Crystal & Space group & System & Method & Remark & Result \\
\hline
PbCu16Cd8Si7Te8S24 & Cm & (010) surface & DFT (r2SCAN) & may be polar & surface formation energy 0.42 J/m^2 \\
Cs3ICl2 & P4/mmm & - & r2SCAN+rVV10 & - & compression modulus 18 GPa \\
CuCoO$_{2}$ delafossite & - & - & DFT (r2SCAN) & - & shear modulus of elasticity 77.8 GPa; tensile modulus 207 GPa \\
Sr$_{6}$SnO$_{8}$ & Fm$\bar{3}$m & - & hybrid DFT (HSE06) & - & formation energy -2.59 eV/atom \\
Sr$_{8}$Ca$_{8}$Y$_{7}$Ru$_{8}$O$_{45}$(BO$_{3}$) & P1 & - & DFT (r2SCAN) & - & energy relative to competing phases 38 meV/atom \\
luzonite-type In3GaAs4 & P-43m & - & r2SCAN+rVV10 & - & formation energy -0.36 eV/atom \\
SbO(PO$_{4}$) & C2/c & substitutional F on the O site ($\mathrm{F_{O}}$) & the study of a defect in HSE06 (with r2SCAN's lattice and size correction) & - & HSE06 dopant donor ionization energy E$_{C}$ − E$_{D}$ 1.06 eV; HSE06 defect acceptor level above the VBM 3.88 eV; HSE06 ionization energy of the deepest defect level, measured from the nearer band edge 1.06 eV \\
TlGa$_{2}$(BO$_{3}$)$_{3}$ & C2/c & - & G₀W₀@r2SCAN & - & computed G₀W₀ gap 5.00 eV \\